DFT results

SrGa$_2$O$_4$ (Pnma) | HSE06 | computed band gap 4.64 eV; vs lab value: SrGa2O4 (phase not stated): optical gap 4.7 eV (optical absorption)
HfSn$_2$S$_4$ (Pnma) | r2SCANh | computed band gap 1.76 eV
Cd4OS3 (Pmn21) | r²SCAN | computed band gap 1.13 eV
Sr$_2$BiSnO$_6$ (P2$_1$/c) | r²SCAN | computed band gap 0.00 eV
Pd$_3$BH (R$\bar{3}$c) | r²SCAN | computed band gap 0.00 eV
Ba3Sc2IrO9 (P-3m1) | r²SCAN | computed band gap 0.79 eV
Ta(AsO$_3$)(TeO$_3$) (P2$_1$) | DD-RSH-CAM with spin-orbit coupling | computed band gap 5.40 eV
Sr$_4$Al$_6$WO$_{16}$ (I$\bar{4}$) | HSE06 | computed band gap 5.22 eV